Calculated properties

DFT (PBE) gives W₆ReMo (Pmmm) (2/2 SL) a formation energy of 0.10 eV/atom. DFT (PBEsol) gives InGaSb2 (P3m1) (4 + 4 superlattice) a formation energy of -0.08 eV/atom. DFT-LDA predicts that HfMoCN (P3m1) (1/1 SL) (remark: doubtful: it includes the strain energy of another functional's geometry) has a formation energy of -0.67 eV/atom. PET-OMat-S (machine-learned potential) predicts that HfNbN₂ (P6̄m2) has a formation energy of -1.42 eV/atom. rSCAN predicts that a two-dimensional crystal of VSSe (remark: doubtful: it includes the strain energy of another functional's geometry) has a formation energy of -0.88 eV/atom. DFT (PBEsol) gives CrNiAs (Pmm2) a formation energy of -0.10 eV/atom. MACE-MPA-0 (machine-learned potential) predicts that NaSbSe₂ (Pmmn) has a formation energy of -0.63 eV/atom. PET-OMAD-S+D3(BJ) (machine-learned potential) predicts that Cd₃ZnTeSSe₂ (Pm) (1/1 SL) (remark: doubtful: the cells may differ in a second way, such as a distortion that only some of them made, so their differences needn't come from the stated change) has a formation energy of -0.49 eV/atom. DFT (PBE) predicts that PdIrCo₂Si₄ (Pm) (1/1 SL) has a formation energy of -0.58 eV/atom. r2SCAN+D3(BJ) gives a sheet of GaCBr (remark: doubtful: it includes the strain energy of another functional's geometry) a formation energy of -0.07 eV/atom. DFT (PBEsol) gives Nb4CN2 (I-4m2) a formation energy of -1.00 eV/atom. PET-OMat-S (machine-learned potential) predicts that Sn₂Pb₂S₂SeTe (Pm) (4/4 SL) has a formation energy of -0.43 eV/atom. DFT (PBEsol) predicts that antiperovskite Sr₃SnO (Pm3̄m) has a formation energy of -1.58 eV/atom. DFT-LDA gives a two-dimensional crystal of Sc₂SeTe₂ (remark: doubtful: it includes the strain energy of another functional's geometry) a formation energy of -1.35 eV/atom. AM05 predicts that In₄AsPSb₂ (Pm) (1/1 SL) has a formation energy of -0.13 eV/atom. BLYP predicts that HfZr₃C₂N₂ (Cmmm) (1/1 SL) (remark: doubtful: it includes the strain energy of another functional's geometry) has a formation energy of -1.52 eV/atom. optB88-vdW gives ScNbSi₂ (Pmn2₁) a formation energy of -0.68 eV/atom. SevenNet-0 (machine-learned potential) gives CoPdNi₂Ge₂Si₂ (Pmm2) (2/2 SL) (remark: doubtful: it relaxed to a cell whose proportions differ from the given one's by over 8%) a formation energy of -0.34 eV/atom. DFT (PBE) gives TaWN₂ (P3m1) (remark: doubtful: it includes the strain energy of another functional's geometry) a formation energy of -0.36 eV/atom. PET-OMAD-S (machine-learned potential) gives a two-dimensional crystal of MoSe₂ (molybdenum(IV) selenide) (remark: doubtful: it includes the strain energy of another functional's geometry) a formation energy of -0.70 eV/atom. DFT (PBE) predicts that Na₂Mg₂SbAs (Pmma) (1/1 SL) (remark: doubtful: it includes the strain energy of another functional's geometry) has a formation energy of -0.57 eV/atom. SevenNet-l3i5 (machine-learned potential) gives WGeSi (I4mm) a formation energy of -0.15 eV/atom. r2SCAN meta-GGA predicts that YAgMg (P63/mmc) has a formation energy of -0.21 eV/atom. DFT (PBE) gives ordered Cd₀.₅Hg₀.₅Te (P3m1) a formation energy of -0.32 eV/atom.